crystal, case, method, remark, ¹⁷O quadrupole coupling C_Q (eQV_zz/h) [MHz]
a-GaZnO (Ga:Zn = 1:1), "O atom (bonded to 3 Ga; 2.86 Å from the defect) at an O vacancy holding one H (charge +1; as H on metal; the missing O was bonded to 3 Ga; nearest metals Ga at 1.7 Å, Ga at 2.0 Å, Ga at 2.7 Å, Zn at 3.2 Å and Zn at 3.2 Å)", LAK on r²SCAN geometries, such values missed their lab check; a learned potential made the glass, 3.65